We ran DFT-r2SCAN on dangling bond on a silicon atom with two Si and one O nearest neighbors, in the vicinity of the SiO2/Si(001) interface (1.2 Å into the Si from interface 1, total charge 0, reaction: Si• + NH3 → Si-NH2 + H) (remark: one path at one site in one model; the released atom ends up bonded, not free; an end point may not be fully relaxed; the path dips below its end; not checked against measurements) and found that its reaction energy is -0.25 eV.
When V_O defect in the interface region of a-SiO2 on a-InGaZnO4 (3.1 Å into the amorphous InGaZnO4 from interface 2, total charge +2, reaction: H in the O vacancy + H on a nearby anion → the vacancy + H2) is calculated with DFT-HSE06 (remark: one path at one site in one model; the H2 is bound to the site; the end is hardly a minimum; the reactants have a lower arrangement; not checked against measurements), the reaction energy is 1.10 eV.
We ran RPBE on a Si_3≡C• defect near the interface of SiO2 on the polar faces of 4H-SiC (0.8 Å into the 4H-SiC from interface 2, the C face, (000-1), of 4H-SiC against SiO2, total charge 0, reaction: C• + H2 → C-H + H) (remark: one path at one site in one model; the H2 is bound to the site; the released atom ends up bonded, not free; the start is hardly a minimum; the same calculation in HSE06 missed its lab check) and found that its reaction energy is -0.91 eV.
We ran DFT-HSE06 on a regular Hf-O bond near the interface of HfO2/nitrided SiO2 on Si(001) (1.1 Å into the amorphous SiO2 from interface 2, the first interface of SiO2 with HfO2, total charge 0, reaction: Hf-O + H2O → Hf-OH + H-O) (remark: one path at one site in one model; the end is hardly a minimum; not checked against measurements) and found that its reaction energy is 2.17 eV.
We ran r²SCAN+rVV10 on a Ga dangling bond (backed by three N) near the interface of Si3N4 on the polar faces of GaN (0.6 Å into the GaN from interface 1, the Ga face, (0001), of GaN against Si3N4, total charge 0, reaction: among the atoms of Ga-H + HF, a step that breaks Ga-H, Ga-F, Si-F and N-H and forms Ga-F and H-H) (remark: one path at one site in one model; not checked against measurements) and found that its reaction energy is 0.46 eV.
We ran r²SCAN+rVV10 on a Si dangling bond (backed by three N) near the interface of Si3N4 on the polar faces of Al0.25Ga0.75N (5.1 Å into the amorphous Si3N4 from interface 2, the N face, (000-1), of Al0.25Ga0.75N against Si3N4, total charge 0, reaction: Si• + HF → Si-F + H) (remark: one path at one site in one model; the start was held apart, and is no minimum; the path dips below its start; not checked against measurements) and found that its reaction energy is -0.42 eV.
When a Si dangling bond (backed by two N and one O) near the interface of Si4O5N2 on Si(001) (4.1 Å into the amorphous Si4O5N2 from interface 1, total charge 0, reaction: Si-H + HF → Si-F + H2) is calculated with RPBE (remark: one path at one site in one model; an end point may not be fully relaxed; the products have a lower arrangement; not checked against measurements), the reaction energy is -0.63 eV.
When an O vacancy near the interface of monoclinic HfO2(001) on amorphous SiO2 (2.2 Å into the amorphous SiO2 from interface 1, total charge 0, reaction: among the atoms of Si-Si + HF, a step that breaks Hf-F, O-Si, Si-F, Si-O and Si-H and forms Si-H and Si-F) is calculated with DFT-r2SCAN (remark: one path at one site in one model; not checked against measurements), the reaction energy is 1.80 eV.